Within rev-vdW-DF2, the band of the twist of CH2 bonded to C and N (mixed with the rock of CH3 bonded to C; the lower in wavenumber of 2 such; one mode per cell) at the reacting site before the step O-H* + (O)2Hf(NEtMe)2* → (O)3Hf(NEtMe)* + HNEtMe (earlier: Hf(NEtMe)4 binds at O-H and loses NEtMe as HNEtMe, then the grafted group loses NEtMe as HNEtMe to another O-H) on amorphous SiO<sub>2</sub> with 4.1 OH/nm² (simulation cell of 1.5 nm²) (remark: not checked against measurements; one small patch, and a learned potential made the glass) is found to have an infrared intensity per cell for polarization perpendicular to the surface of 0.4 km/mol.